strontium ferrate(VI) (I4₁/a) by r2SCAN => B0 77 GPa
TiNb₂ (Fd-3m) by r2SCAN => ρ 6.90 g/cc, formation energy with respect to competing phases 222 meV per atom, cohesive energy 5.60 eV atom⁻¹, DOS at EF 1.33 per eV per atom
Mg4InGa3Sb4Se4 (Pm) by Kwant, on bands from HSE06 with spin-orbit coupling => J_peak (forward tunnelling) 4.9 log₁₀ of A/cm², zero-bias tunneling resistance -6.3 log₁₀ of Ω cm², tunneling current density at 0.3 V reverse bias 6.2 log₁₀ of A/cm²
BeZnSi₂P₄ (I-4) by r2SCAN => volume 17.8 Å3/atom
orthorhombic Gd₂TiO₅(110) by r2SCAN => surface energy σ 1.01 J m⁻²
SnP2S6 (R3) by r2SCAN+rVV10 => ρ 3.04 g/cc, formation energy with respect to competing phases -48 meV per atom, cohesive energy 3.60 eV atom⁻¹
Cs2NaCdBiTe (Pmc21) by HSE06 => calculated electronic band gap 1.02 eV
Pr₂SnSb₄ (Immm) by r2SCAN, for the best-conducting or the mean polarisation (remark: above a zero of ε1 at 1.80 eV that is too damped to count) => Epl of the lowest plasmon mode (best-conducting or average polarization) 14.72 eV
Na₄Bi₃ (Immm) by vdW-DF3-opt2 => volume 28.2 Å3/atom
SnONH(100) (C2/m) by r2SCAN+rVV10 => VBM depth below vacuum 5.73 eV
CaScTe₂ (P-3m1) by r2SCAN => largest site-resolved magnetic moment 0.53 μ_B, μ_0M_s 0.00 T, abs((N_↑ − N_↓)/(N_↑ + N_↓)) at EF 0.00 %, ferromagnetic stabilization energy relative to the lowest competing magnetic order -12.7 meV per magnetic atom
BiAu₂SbTe₂ (Cc) by r2SCAN+rVV10 => ρ 9.76 g/cc, cohesive energy 3.12 eV atom⁻¹
Zn₄H₂SCl₄ (Cmc2₁) by r2SCAN => ΔHf -0.89 eV atom⁻¹
Sr₂Si₅N₈ (Cc), temperature: 300 by Boltzmann equation in the hybrid HSE06 => HSE06-BTE ⟨κl⟩ at room temperature 9.53 W/(m·K), lattice thermal conductivity along the least conductive direction at room temperature (BTE, HSE06) 7.79 W/(m·K), κph anisotropy ratio (max/min, 300 K, HSE06-BTE) 1.38, phonon ⟨Γ/ω⟩ at room temperature (HSE06, BTE) 0.81 %, relative coherence contribution to the lattice thermal conductivity at room temperature (BTE, HSE06) 5.42 %
Pd₁₆Se₇ (I-43m) by r2SCAN, Reuss's bound at 300 K => BR (300 K, r2SCAN) 120.8 GPa
Ba₃SrO₄ (Pm-3m) by HSE06 => magnetic moment per atom 0.00 μB per atom
alpha-stannous telluride, temperature: 300, bands: hse06, carriers: holes, doping: 19 by AMSET without the carriers' screening of phonons (r2SCAN's bands fitted to HSE06's, with spin-orbit coupling) => Fröhlich scattering fraction for holes in the impurity-free crystal at room temperature 76 %, Fröhlich scattering rate for holes in the pristine material at room temperature 19.1 per ps, p-type conductivity at p = 10¹⁹ cm⁻³ and 300 K (AMSET) 776 S/cm, p-type Seebeck coefficient S (10¹⁹ cm⁻³, 300 K, AMSET) 178 μV K⁻¹
yttrium sesquioxide (R-3) by HSE06 => calculated electronic band gap 5.74 eV; vs expt.: Y2O3 (Ia-3): band gap 5.5 eV
Pb₂TiSnO₆ (P4mm) by r2SCAN => volume 13.3 Å3/atom
ScZrPt₂SnBi (P-4m2) by r2SCAN => volume 22.2 Å3/atom
LiTiWCo₂As₃(0001) (P3m1), nonmagnetic calculation by r2SCAN => surface energy σ 0.46 J m⁻²
MnPd₉ (P4/m) by r2SCAN => ρ 11.25 g/cc, formation energy with respect to competing phases 7 meV per atom, cohesive energy 4.17 eV atom⁻¹, DOS at EF 0.99 per eV per atom
ScTaN₂ (P6₃/mmc) by Meep, on r2SCAN => wire-grid PER at 248 nm 32.4 dB, optical transmission through the wire-grid polarizer (WGP) at 248 nm 43 %
Cu2HgSiTe2S2 (C2) by strained cells' stresses (r2SCAN) => longitudinal elastic constant supplied to AMSET 98 GPa
YInO2F2 (P21), (10-1) surface by r2SCAN => surface energy σ 0.88 J m⁻²
ZnSiSb2 (I-42d), (110) surface by r2SCAN => surface energy σ 0.62 J m⁻²
Cu₂CdSiS₄ (Pmn2₁) by r2SCAN => ΔHf -0.64 eV atom⁻¹
Cs₂LiBi (P6₃/mmc), temperature: 300 by r2SCAN+rVV10 => c-axis phonon thermal conductivity κph at room temperature (Boltzmann transport equation, r²SCAN meta-GGA) 0.69 W/(m·K)
zinc metasilicate (P2₁) by r2SCAN (remark: without LO-TO splitting) => maximum zone-center phonon frequency (no LO-TO splitting) 1149 1/cm
Na₂N (I4/mmm) by r2SCAN+rVV10 => volume 22.9 Å3/atom
HfSe₂S (P2₁/m) by HSE06 => calculated lowest direct bandgap 1.27 eV, calculated band gap with SOC 1.03 eV
CsTaO3 (R-3) by HSE06 => ΔHf -2.66 eV atom⁻¹